Simulation summary

At the r²SCAN+rVV10 level, SrLa3Se4 (Cmmm) shows a Sr 4d PDOS at EF (states/eV/Sr atom) of 0.30, a La 5d PDOS at EF (states/eV/La atom) of 0.89, a La 4f PDOS at EF (states/eV/La atom) of 0.20 and a Se 4p PDOS at EF (states/eV/Se atom) of 0.062.
At the DFT-r2SCAN level, Ba5La (Cm, No. 8) shows a Ba 5d PDOS at EF (states/eV/Ba atom) of 0.64, a La 5d PDOS at EF (states/eV/La atom) of 1.02 and a La 4f PDOS at EF (states/eV/La atom) of 0.061.
At the DFT-r2SCAN level, Zr2TiNi2Pd2As4 (Pm, No. 6) shows a Zr 4d PDOS at EF (states/eV/Zr atom) of 0.27, a Ti 3d PDOS at EF (states/eV/Ti atom) of 0.41, a Ni 3d PDOS at EF (states/eV/Ni atom) of 0.19, a Pd 4d PDOS at EF (states/eV/Pd atom) of 0.072, an As 4s PDOS at EF (states/eV/As atom) of 0.004 and an As 4p PDOS at EF (states/eV/As atom) of 0.066.
According to DFT-r2SCAN, YZrGa3 (Cmcm) has an Y 4d PDOS at EF (states/eV/Y atom) of 0.64, a Zr 4d PDOS at EF (states/eV/Zr atom) of 0.82, a Ga 4s PDOS at EF (states/eV/Ga atom) of 0.009 and a Ga 4p PDOS at EF (states/eV/Ga atom) of 0.13.